{"formula": "dissociation of gaseous CF₃SO₃H⁺ into CF₂SO₂OH and F⁺", "case": "parent molecule: trifluoromethanesulfonic acid", "xc": "ωB97M-V//ωB97X-D3(BJ)", "remark": "not checked against measurements", "0 K dissociation energy [eV]": 11.23}
{"formula": "gas-phase dissociation GeCl2(OiPr)⁻ → GeCl(OiPr)⁻ + Cl", "xc": "ωB97M-V//ωB97X-D3(BJ)", "remark": "not checked against measurements", "0 K dissociation energy [eV]": 4.60}